First-principles data

Task: estimate the optB88-vdW//r²SCAN+rVV10 result for the reaction O-H* + Hf(OiPr)4 → O-Hf(OiPr)3* + iPrOH (Hf(OiPr)4 = tetraisopropoxohafnium) at a full inhibitor layer of bis(dimethylamino)dimethylsilane (bound by SiMe2(NMe2)2 + H* → SiC4H12N* + C2H7N; 2.1 per nm²), less one molecule per cell, on amorphous SiO2 with 4.1 OH per 100 Å² of surface (1.45 nm² supercell) (remark: not checked against measurements; an unconfirmed saddle; one patch of a glass that a learned potential made; the reference layer relaxed to a lower form; the slab has a lower form).
Answer: apparent barrier (transition state vs. separated reactants) -1.38 eV and shift of the transition-state energy by the inhibitor, inhibited less uninhibited surface, each at its best site 0.22 eV

Q: What does optB88-vdW//r²SCAN+rVV10 give for the reaction HfCp(OMe)3 → Hf(C5H5)(OMe)2* + OMe* (HfCp(OMe)3 = (cyclopentadienyl)trimethoxohafnium) at a full inhibitor layer of acetic acid (bound by AcOH → C2H3O2* + ½ H2; 7.6 per nm²) on Ru (0001), bare (1.57 nm² supercell) (remark: not checked against measurements; from a constrained structure, not a true saddle; the inhibitors move aside, over an unknown barrier)?
A: The apparent barrier (transition state vs. separated reactants) is 3.71 eV, the activation barrier relative to the adsorbed state is 4.40 eV and the shift of the transition-state energy by the inhibitor, inhibited less uninhibited surface, each at its best site is 5.63 eV.

Q: What does rev-vdW-DF2//r²SCAN+rVV10 give for the reaction Ru(tmm)(CO)3 → Ru(tmm)(CO)2* + CO (Ru(tmm)(CO)3 = tricarbonyl(trimethylenemethane)ruthenium) at a full inhibitor layer of (dimethylamino)trimethylsilane (bound by SiMe3(NMe2) + H* → SiC3H9* + C2H7N; 2.0 per nm²), less one molecule per cell, on β-Si3N4(0001) with surface group densities of 6.0 nm⁻² (OH) and 6.0 nm⁻² (NH) (1.50 nm² supercell) (remark: not checked against measurements; an unconfirmed saddle; the slab has a lower form)?
A: The apparent barrier (transition state vs. separated reactants) is 1.08 eV, the activation barrier relative to the adsorbed state is 1.65 eV and the shift of the transition-state energy by the inhibitor, inhibited less uninhibited surface, each at its best site is -0.15 eV.